Simulation summary

Compound & Space group & Case & Method & Result \\
\hline
Li$_{2}$MnTeO$_{6}$ & R$\bar{3}$, no. 148 & - & r2SCAN & density 4.70 g/cm3; energy relative to competing phases -30 meV/atom; cohesive energy 4.38 eV atom⁻¹ \\
ScMnNi$_{4}$ & Cmmm, no. 65 & - & r2SCAN & density 7.06 g/cm3; energy relative to competing phases 81 meV/atom; cohesive energy 4.60 eV atom⁻¹; Fermi-level density of states 0.56 per eV per atom \\
CsSnF$_{3}$ & Pmmn, no. 59 & - & rev-vdW-DF2 & density 4.19 g/cm3 \\
TiFe$_{4}$As$_{2}$ & P4$_{2}$/mnm, no. 136 & - & r2SCAN & density 7.36 g/cm3; energy relative to competing phases 134 meV/atom; cohesive energy 4.36 eV atom⁻¹; Fermi-level density of states 0.63 per eV per atom \\
SrMnCl$_{4}$ & I4$_{1}$/a, no. 88 & - & r2SCAN+U & density 2.98 g/cm3; energy relative to competing phases 16 meV/atom \\
SrHgPb & P6$_{3}$mc, no. 186 & - & r2SCAN & density 8.99 g/cm3; energy relative to competing phases -41 meV/atom; cohesive energy 2.28 eV atom⁻¹; Fermi-level density of states 0.12 per eV per atom \\
MgIn2Po4 & R-3m & - & r2SCAN+rVV10 & density 6.99 g/cm3; energy relative to competing phases 25 meV/atom; cohesive energy 2.80 eV atom⁻¹; Fermi-level density of states 0.03 per eV per atom \\
MgThN$_{2}$ & I4$_{1}$/amd, no. 141 & non-spin-polarized & r2SCAN & density 7.56 g/cm3; cohesive energy 5.65 eV atom⁻¹ \\
CaCd$_{3}$O$_{4}$ & Cmmm, no. 65 & - & r2SCAN & density 6.95 g/cm3; energy relative to competing phases 2 meV/atom; cohesive energy 3.84 eV atom⁻¹ \\
CsTaSe3 & Cmc21 & - & r2SCAN+rVV10 & density 6.06 g/cm3; energy relative to competing phases -40 meV/atom; cohesive energy 4.63 eV atom⁻¹ \\
LaSb$_{3}$F$_{12}$ & R3m, no. 160 & - & r2SCAN+D3 & density 5.17 g/cm3 \\
TaMo$_{2}$O$_{6}$ & P4$_{2}$nm, no. 102 & - & r2SCAN+U & density 7.30 g/cm3; energy relative to competing phases 8 meV/atom \\
MnGaAl & P4/mmm, no. 123 & - & r2SCAN & density 5.54 g/cm3; cohesive energy 3.37 eV atom⁻¹; Fermi-level density of states 0.392 per eV per atom \\
SrCdSnO$_{4}$ & P2$_{1}$/c, no. 14 & - & r2SCAN & density 6.78 g/cm3; cohesive energy 4.58 eV atom⁻¹ \\
LiCa$_{2}$P & P6$_{3}$/mmc, no. 194 & - & PBE & density 1.87 g/cm3; cohesive energy 2.94 eV atom⁻¹; Fermi-level density of states 0.16 per eV per atom \\
Cr$_{3}$BC & Cmcm, no. 63 & - & r2SCAN & density 6.43 g/cm3 \\